Simulation summary

According to LDA, PbAs2S4 (Pnma) (at 2 GPa) has a calculated smallest direct gap of 0.806 eV.
At the PW91 level, Zn6SSe5 (C2/m) (remark: doubtful) shows a density of states within about 0.4 eV of the Fermi level of 0.179 states/eV per atom.
According to r2SCAN, Cu2CdSnO4 (P-3m1) (-0.8% biaxial strain in the (11-20) plane) has an energy relative to the unstrained cell of 1.264 meV/atom and a mean in-plane stress, positive in tension of -1.645 GPa.
At the r2SCAN+rVV10 level, WMoSe2Te2 (P3m1) (+2.25% biaxial strain in the (0001) plane) (remark: without LO-TO splitting) shows a highest zone-center phonon of 332 cm-1.
According to PBEsol, MgNb3 intermetallic (Pm-3n) has a lattice constant a of 5.226 Å, a density of 7.051 g/cm³, a mean distance to the nearest neighbour of 2.690 Å and a shortest distance from Nb to another atom of 2.613 Å.
At the MACE-MPA-0 (machine-learned potential) level, Co3Ag intermetallic (Pmmm) shows a shear modulus (Hill average) of 56.79 GPa, a Young's modulus (Hill average) of 150.9 GPa, a Poisson's ratio (Hill average) of 0.329, a longitudinal speed of sound in a polycrystal of 4.933 km/s, a transverse speed of sound in a polycrystal of 2.492 km/s and an elastic Debye temperature of 354.4 K.
At the LAK level, rock salt aluminum arsenide (Fm-3m) ((001)-plane biaxial strain: +3%, cell clamped out of plane) shows a calculated band gap of 0.00 eV. Experiment gives unstrained AlAs (F-43m) a band gap of 2.16 eV (approximate).
According to PBEsol, the barium strontium tin oxide BaSr2Sn3O9 (P4/mmm) ((001) plane strained biaxially by -1.6%) has an electron effective mass of 0.20 m_e.
According to HSE06@PBE, Ga6Al2TeSe7 (P3m1) has a calculated smallest direct gap of 1.323 eV.
According to PBEsol, ZrSiC2 (R3m) (under uniaxial strain of -0.8% in the [0001] direction) has a lattice constant a of 3.294 Å, a lattice constant c of 16.75 Å, a density of 4.538 g/cm³, a mean distance to the nearest neighbour of 1.966 Å, a shortest distance from Zr to its first shell of neighbours of 2.109 Å and a longest distance from Zr to its first shell of neighbours of 2.228 Å.
According to r2SCAN, a nanosheet of Sb2Ge3O9 has an electron effective mass of 5.35 m_e.
According to r2SCAN, the manganese cadmium oxide Mn3CdO6 (Cmmm) has a magnetic moment of 1.01 μB/atom.
According to RPBE+SOC, the cobalt hafnium silicide Co2HfSi2 (I4/mmm) has a density of states within about 0.2 eV of the Fermi level of 0.526 states/eV per atom.
At the PBE level, Y2O3 (R-3c) (+1.5% biaxial strain in the (0001) plane, other dimensions held) shows a lowest optical phonon at the zone centre (negative if imaginary) of 135.4 cm⁻¹, a mean electronic relative permittivity of 4.143, a long-wavelength refractive index (mean over directions) of 2.035 and a birefringence (extraordinary less ordinary index) of -0.062. Experiment gives unstrained Y2O3 (Ia-3) an electronic permittivity of 3.7 (from n squared) and a refractive index of 1.92 (mean index).
According to PBE, CaMg9Co2 intermetallic (P6/mmm) (under uniaxial strain of +1.6% in the [1-100] direction) has a density of states within about 0.4 eV of the Fermi level of 0.777 states/eV per atom, an energy relative to the unstrained cell of 0.960 meV/atom and a uniaxial stress, positive in tension of 0.562 GPa.
According to PBEsol, GeSi3C3Sn (C2) (+3% biaxial strain in the (001) plane) (remark: doubtful: the gap is so narrow that the bands may be inverted) has an electron effective mass of 0.22 m_e.